Calculated properties

We ran PET-OMat-S (machine-learned potential) on a neutral Ta vacancy (site 2 of 2) in ZrTa3C4 (space group I4/mmm) (32-atom cell, from the pure elements) and found that its defect formation energy is 4.53 eV.
When trigonal Br6GePb2 (space group P-31m) is calculated with HSE, the calculated smallest direct gap is 2.964 eV and the hole mass (harmonic mean over directions) is 0.943 m_e.
We ran vdW-DF-C09 on Pt2Ni3Pd3Ge4Si4 (space group I4mm) and found that its density of states within about 0.4 eV of the Fermi level is 0.296 states/eV per atom.
We ran HSE on the (110) surface of B19 WIr (space group Pmma) (8.2 Å film) and found that its density of states within about 0.2 eV of the Fermi level is 0.576 states/eV per atom.
When a neutral F interstitial in LaNiO6At (space group P312) (27-atom cell) is calculated with HSE (remark: doubtful), the calculated widest gap near the Fermi level is 1.086 eV.
We ran r²SCAN on the (100) face of tetragonal SiTi2 (space group I4/mcm) (15.2 Å slab) and found that its density of states within about 0.2 eV of the Fermi level is 0.653 states/eV per atom.
When a Sb substitutional on S (SbS) in rhombohedral Ba3Cr2S6 (space group R-3c) (1 of 24 replaced) is calculated with r²SCAN (remark: not the ground state), the net spin moment of the cell is 23 μB and the largest spin moment on one atom is 3.005 μB.
We ran GGA-PBEsol on the (10-10) face of hexagonal PtSiZr (space group P6_3mc) (3.6 Å slab) and found that its work function is 4.81 eV.
When a neutral vacant Ge site (VGe) (site 3 of 4) in trigonal C2Ge4Si5Sn (space group P3m1) (36-atom supercell, elemental reference states) is calculated with r²SCAN, the defect formation energy is 2.36 eV.
When the (010) face of monoclinic AgNiSr3 (space group C2/m) (8.2 Å slab) is calculated with MACE-MPA-0 (machine-learned potential) (remark: doubtful), the surface energy is 0.45 J/m².
We ran GGA-PBEsol on the (10-10) face of C14 CeOs2 (space group P6_3/mmc) (4.6 Å slab) and found that its work function is 3.01 eV.
We ran LDA on the (11-20) face of hexagonal AlC2V4Zn (space group P-6m2) (4.3 Å slab) (remark: doubtful: it includes the strain energy of another functional's geometry) and found that its surface energy is 3.15 J/m².